DFT results

- gamma-TiCu: RPA on RPBE's orbitals, for r2SCAN's lowest face E_surf (RPA) 2.11 J/m2